Calculated properties

r2SCAN+rVV10 predicts that In adatom on free-standing O-doped 1H-MoS2 monolayer (one upper-face S replaced by O) (at the saddle point for penetration through the sheet) has a shortest In-Mo distance of 2.44 angstrom and a sheet distortion energy (E_dist) of 7.64 eV. harmonic transition-state theory on rev-vdW-DF2 gives the reaction Ni(tmeda)Cl2* + SiCl3* → Ni(tmeda)Cl* + SiCl4* on Ni-terminated δ-Ni2Si(100) (axes b < a < c) (tmeda: tetramethylethylenediamine) (remark: this method missed its lab check on barriers; only an estimate, as no saddle converged; further bonds break past the saddle) a log10 of the forward rate constant in s⁻¹ at 200 °C, per site at unit coverages of 4.7, a log10 of the forward rate constant in s⁻¹ at 300 °C, per site at unit coverages of 6.2, a log10 of the forward rate constant in s⁻¹ at 400 °C, per site at unit coverages of 7.2 and a log10 kb (s⁻¹ per site, unit coverages) at 300 °C of 3.8. r2SCAN+rVV10 predicts that an I atom (in H2ISi; bonded to Si, and to Si of the surface) of reacted SiH2I2 (split into H2ISi (on Ge and Si) and I (on Si)) on (100)-oriented Si0.5Ge0.5 with a bare surface (tilted dimers, p(2×2) superstructure) (coverage = 0.82/nm2) (remark: one random arrangement of the alloy; other products may be lower) has a length of the I–Si bond of 2.56 angstrom, a d(I–Si_surf) of 2.77 angstrom and a vertical distance above the highest heavy atom of the adsorbate-free surface of 1.7 angstrom. DFT-HSE06 predicts that the point defect Zr_Hf in monoclinic hafnium dioxide (lowest-energy structure taken separately for each charge) (remark: the supercell may bias an open shell's anisotropy; not checked against measurements) has a min eig(Pij), elastic dipole tensor, q = -1, EF − E_VBM = 0 (positive for expansion) of 0.9 eV, a middle eigenvalue of the elastic dipole tensor, charge state -1, EF at the valence band maximum (positive for lattice expansion) of 0.9 eV and a highest principal component of the elastic dipole tensor, P_max (charge state -1, Fermi level at the valence band maximum, positive for expansion of the host) of 8.5 eV.